Calculated properties

TaN in F-43m, No. 216, lattice fixed to that of HfN by optB88-vdW -> DOS near E_F (about ±0.2 eV) 0.721 states/eV per atom, average Fermi velocity 3.570 10⁵ m/s
ordered Cd0.5Hg0.5Te in P3m1, No. 156, ε_[11-20] = -3%, uniaxial by GGA-PBEsol (remark: without LO-TO splitting) -> highest-frequency Γ mode without LO–TO splitting 147 cm^-1
GaAl2P2As in Imm2, No. 44 by GGA-PBEsol -> mean atomic volume 21.2 Å³ per atom
ZrPtAs2Cl2 in P2/m, No. 10, 6 GPa by LDA -> DOS near E_F (about ±0.2 eV) 0.350 states/eV per atom
BaPbTi2O6 in Pmm2, No. 25 by PW91 (remark: doubtful) -> average electron effective mass 0.68 m_0
LiTiAg2 in Fm-3m, No. 225 by PET-OMAD-S (machine-learned potential) -> Voigt–Reuss–Hill shear modulus 27.69 GPa, modulus of elasticity (Hill average) 75.10 GPa, C11 104.5 GPa, C12 78.12 GPa, C44 45.24 GPa, Poisson's ratio from the Hill-averaged bulk and shear moduli 0.356
BaSrFeBiO6 in F-43m, No. 216 by GGA-PBEsol (remark: doubtful) -> DOS near E_F (about ±0.2 eV) 0.150 states/eV per atom, electron spin polarization in an energy window around E_F -80.42 %
Ta3Sn in P6_3/mmc, No. 194 by GGA-PBEsol -> formation enthalpy 0.02 eV/atom
LaMnCo in Imma, No. 74, biaxial ε_∥ = +3%, (001) plane by GGA-PBE -> DOS near E_F (about ±0.2 eV) 0.931 states/eV per atom, electron spin polarization in an energy window around E_F -18.14 %, largest on-site spin moment 2.946 μ_B, strain energy E_s 7.158 meV atom⁻¹, average in-plane normal stress (+ tensile, − compressive) 1.919 GPa
ordered Cd0.25Zn0.75S in P3m1, No. 156, biaxial ε_∥ = +1%, (0001) plane by PW91 -> average electron effective mass 0.16 m_0
NbSe2, 2D sheet, isotropic in-plane strain of -0.75% by MACE-MPA-0 (machine-learned potential) -> minimum optical phonon frequency ω_min at the Γ point (imaginary modes negative) 114.9 cm^-1
PbGe3 in R3m by PET-OMAD-S (machine-learned potential) (remark: without LO-TO splitting) -> highest-frequency Γ mode without LO–TO splitting 246 cm^-1